crystal  space group  functional  result
S2SnZn  P-3m1, no. 164  PBEsol  lowest ω_opt(Γ) (< 0 if imaginary) -50.73 1/cm
C6H10N4O  P-1  PBE0  computed lowest direct band-gap energy E_dir 5.906 eV